Ge₂N₂O [Cmc2₁, #36], [001] axis strained uniaxially by -1.5%; GLLB-SC; mean electron effective mass: 0.34 m_e